With r2SCAN meta-GGA, we obtain for CsCu2Se2 in I4/mmm, tetragonal a bulk modulus of 37 GPa.
Calculations on W7N in I4/m, tetragonal with r2SCAN meta-GGA yield a bulk modulus of 301 GPa.
Calculations on A-site ordered spinel LiGaCr4O8 with r2SCAN+U yield a bulk modulus of 174 GPa.
Calculations on MgAl4S7 in F-43m with r2SCAN meta-GGA yield a bulk modulus of 60 GPa.